First-principles data

triclinic C9H12Br2CuN4O3 (space group P-1, No. 2) was studied in r2SCAN+rVV10 shifted to the HSE06 gap, where its refractive index at long wavelengths equals 1.86, its electronic permittivity equals 3.46, its refractive index at 589 nm equals 1.94, its birefringence at long wavelengths equals 0.422, its birefringence at 589 nm equals 0.505 and its onset of direct absorption at 1 per μm equals 2.68 eV.